Simulation summary

Crystal  Symmetry  System  Method  Electron affinity [eV]
Cd3SSe2  P63mc, no. 186  (10-10)-oriented surface, 7.3 Å thick film  LDA  4.57